Computed values

| formula | symmetry | system | theory | result |
|---|---|---|---|---|
| Y3GaN | Pm-3m | - | r²SCAN with the coupling to phonons | γ (r2SCAN, with SOC correction if any) 5.40 mJ/(mol K²) |
| YTc3Si2 | Cmcm | spin-orbit: if heavy | r²SCAN with the coupling to phonons | γ (r2SCAN, with SOC correction if any) 13.28 mJ/(mol K²) |
| Li3BO | R-3m | spin-orbit: if heavy | r²SCAN with the coupling to phonons | γ (r2SCAN, with SOC correction if any) 0.67 mJ/(mol K²) |
| Ba3SrSi8 | P-3m1 | spin-orbit: if heavy | r²SCAN with the coupling to phonons | γ (r2SCAN, with SOC correction if any) 8.31 mJ/(mol K²) |
| Sc3Rh4Al | R-3m | - | r²SCAN with the coupling to phonons | γ (r2SCAN, with SOC correction if any) 3.24 mJ/(mol K²) |
| Y7In2CN4 | P-3m1 | spin-orbit: if heavy | r²SCAN with the coupling to phonons | γ (r2SCAN, with SOC correction if any) 7.51 mJ/(mol K²) |
| NbGe | Pnma | spin-orbit: if heavy | r²SCAN with the coupling to phonons | γ (r2SCAN, with SOC correction if any) 8.54 mJ/(mol K²) |
| trigonal dititanium carbide | R-3m | spin-orbit: if heavy | r²SCAN with the coupling to phonons | γ (r2SCAN, with SOC correction if any) 6.69 mJ/(mol K²) |
| CoAl6Si2 | P-62m | - | r²SCAN with the coupling to phonons | γ (r2SCAN, with SOC correction if any) 4.78 mJ/(mol K²) |
| TiVTc2 | P4/mmm | - | r²SCAN with the coupling to phonons | γ (r2SCAN, with SOC correction if any) 9.40 mJ/(mol K²) |
| Ba4Al4Ge3Si | P-6m2 | spin-orbit: if heavy | r²SCAN with the coupling to phonons | γ (r2SCAN, with SOC correction if any) 37.30 mJ/(mol K²) |
| Zr5Mo | C2/m | spin-orbit: if heavy | r²SCAN with the coupling to phonons | γ (r2SCAN, with SOC correction if any) 30.61 mJ/(mol K²) |
| InNb6N3 | P6_3/mmc | spin-orbit: if heavy | r²SCAN with the coupling to phonons | γ (r2SCAN, with SOC correction if any) 22.70 mJ/(mol K²) |
| Hf2ZrN | Cmmm | - | Eliashberg theory (on r²SCAN's linear response, with PBEsol's spin-orbit correction) | γ (r2SCAN, with SOC correction if any) 4.77 mJ/(mol K²); r2SCAN superconducting critical temperature from the anisotropic Eliashberg equations with any spin–orbit coupling (SOC) correction applied 0.0 K; electron-phonon mass enhancement parameter λ at the r2SCAN level, after any spin-orbit coupling correction 0.29; r2SCAN superconducting transition temperature from isotropic Eliashberg theory including any spin-orbit correction 0.0 K; λ × mean-squared phonon energy 259 meV²; r2SCAN logarithmically averaged phonon energy ħω_log, with the spin-orbit coupling correction if any 20.4 meV |
| Mg3Ti2AlB12 | P6mm | spin-orbit: if heavy | r²SCAN with the coupling to phonons | γ (r2SCAN, with SOC correction if any) 6.79 mJ/(mol K²) |
| CoNi4Zn2Si8 | I4/mmm | spin-orbit: if heavy | r²SCAN with the coupling to phonons | γ (r2SCAN, with SOC correction if any) 12.72 mJ/(mol K²) |